First-principles data

wurtzite gallium mononitride, pair made of iron on the gallium site and arsenic on the nitrogen site (Fe_Ga–As_N), charge +2, spin 5/2, about Cs symmetry, nucleus: Ga with 3 N at 1.89 to 1.90 Å and 1 As at 2.42 Å, 4.0 Å from the atom with the most spin, mean of 2 alike / HSE06 hybrid DFT (remark: a state with opposed spins is lower; not HSE06's ground state; the isotropic part lacks core polarization) / smallest-magnitude principal value of the ⁶⁹Ga hyperfine tensor -9.07 MHz / intermediate-magnitude principal value of the ⁶⁹Ga hyperfine tensor -20.2 MHz / principal value of A(⁶⁹Ga) with the greatest magnitude -20.4 MHz